Computed values

Q: What does PBEsol give for Pb2O3 (P21/c)?
A: The calculated band gap Eg is 1.11 eV.

Task: estimate the r2SCAN result for BaScAuTe3 (P2_1/m, monoclinic).
Answer: calculated band gap Eg 0.36 eV